DFT results

Crystal, Space group, Case, Theory, Remark, Principal component of A(¹⁷⁷Hf) with the smallest absolute value [MHz], ¹⁷⁷Hf HFC principal value Aii (second largest in magnitude) [MHz], Principal component of A(¹⁷⁷Hf) with the largest absolute value [MHz]
hafnium oxide (HfO₂), "Pca2₁, #29", "W_Hf defect, charge -1, spin 3/2, about C1 symmetry, nucleus: Hf with 7 O at 2.04 to 2.23 Å, 3.41 Å from the atom with the most spin", DFT-HSE06, hardly checked against measurements for such a metal; the electron may be partly the host's own; the isotropic part lacks core polarization, 3.82, 4.08, 4.52